| formula | symmetry | system | functional | result |
|---|---|---|---|---|
| K2Pb2Si2O7 | P-3m1, #164 | - | DFT (r2SCAN) | volume 16 A^3/atom |
| BaBeSiO2F4 | P2_1, #4 | (001) surface plane | DFT (r2SCAN) | surface energy 0.0 J m⁻² |